First-principles data

## Co2Te2ClBr (Pmm2), sheet, 1 layer
rVV10 results
E_f: -0.29 eV/atom

## Mg2HfO4 (C2/m), (100) surface, 15.8 Å film
r2SCAN meta-GGA results
valence band maximum below the vacuum level: 6.58 eV

## platinum telluride PtTe5 (Cmmm), (100) slab, film 8.2 angstroms in thickness
r2SCAN+SOC results
remark: doubtful
density of states N(E) averaged over approximately EF ± 0.2 eV: 0.610 states/eV per atom

## Ni3Cu7 intermetallic (C2/m), (010) slab, film 3.5 angstroms in thickness
DFT-LDA results
remark: doubtful: it includes the strain energy of another functional's geometry
surface formation energy: 2.28 J/m2

## MoCuAl2 intermetallic (P4/mmm)
HSE06 hybrid DFT results
elastic stiffness coefficient c13: 106.0 GPa
elastic stiffness coefficient c33: 267.0 GPa
elastic stiffness coefficient c44: 107.2 GPa
largest local magnetic moment (spin contribution): 0.615 Bohr magnetons
Voigt-Reuss-Hill Poisson ratio ν_VRH: 0.241

## cobalt gallium germanide Co2GaGe2 (P-3m1), (0001) slab, film 14.1 angstroms in thickness
HSE06 hybrid DFT results
density of states N(E) averaged over approximately EF ± 0.2 eV: 0.255 states/eV per atom

## Zn2Ge2TeSe (Pm)
DFT (PBEsol) results
volume per atom: 20.6 Å³ per atom

## Hg4MgSeTe4 (Imm2), (100) slab, film 6.8 angstroms in thickness
r2SCAN meta-GGA results
valence band maximum below the vacuum level: 5.09 eV

## Sr3Ag9In2 (C2/m), Mg substituting for In, 1 in 4
HSE06 hybrid DFT results
remark: doubtful: it includes the strain energy of another functional's geometry
energy of substitution: 0.08 eV

## titanium bismuth selenide TiBiSe2 (P-6m2), (11-20) slab, film 7.0 angstroms in thickness
DFT (PBEsol) results
magnetic moment: 0.00 μB per atom

## Ag3TeSeS2F (Cm)
DFT (PBEsol) results
calculated energy band gap: 0.56 eV

## platinum gallium silicide Pt2GaSi (P21/m), (001) slab, film 6.2 angstroms in thickness
MS1 results
work function: 3.90 eV

## zirconium titanium germanide ZrTiGe (I4/mmm), (001) slab, film 14.8 angstroms in thickness
r2SCAN meta-GGA results
density of states N(E) averaged over approximately EF ± 0.2 eV: 1.007 states/eV per atom

## ordered Mg0.375Cd0.625Te (Pm), neutral Mg-site vacancy (site 3 of 3), 32-atom supercell, referenced to the pure elements
r2SCAN meta-GGA results
ΔEf: 4.13 eV

## rubidium potassium iron oxide Rb4K2Fe2O5 (Cm), neutral O-site vacancy (site 2 of 3), 26 atoms per supercell
PBEsol+DMFT results
largest paramagnetic-state d-shell local moment at long times: 3.819 Bohr magnetons
instantaneous d-shell moment (maximum over sites): 3.880 Bohr magnetons

## ordered W0.5Mo0.5S2, neutral S antisite on the Mo site in a sheet, 24 atoms per supercell
rSCAN results
valence band maximum below the vacuum level: 5.48 eV

## TiCu3 intermetallic (P63/mmc), Zn substituting for Cu, 1/18 substitution
HSE06 hybrid DFT results
density of states N(E) averaged over approximately EF ± 0.4 eV: 0.583 states/eV per atom

## Cd4MgS2Se3 (Cm), Zn substituting for Cd (site 2 of 4), 1/12 substitution
DFT (PBEsol) results
energy of substitution: -0.12 eV

## Al6C3N2 (R-3m), Br substituting for N, 1/8 substitution
DFT (PBEsol) results
energy of substitution: 4.98 eV

## WRu6Al5 intermetallic (Cmmm), neutral W antisite on the Al site (site 3 of 3), 36 atoms per supercell
optB88-vdW results
density of states N(E) averaged over approximately EF ± 0.4 eV: 0.424 states/eV per atom

## CaHgSn intermetallic, (10-10)-oriented film, slab thickness of about 8 Å
HISS+SOC results
density of states N(E) averaged over approximately EF ± 0.2 eV: 0.452 states/eV per atom

## Ta4CuGa intermetallic (P4/mcc)
HSE06 hybrid DFT results
density of states N(E) averaged over approximately EF ± 0.4 eV: 0.559 states/eV per atom

## CaNbBi2O8 (Cmmm)
r2SCAN meta-GGA results
volume per atom: 13.9 Å³ per atom

## indium(II) sulfide (Pnnm), I substituting for S, 1/16 substitution
HSE06 hybrid DFT results
remark: doubtful: it includes the strain energy of another functional's geometry
energy of substitution: 1.65 eV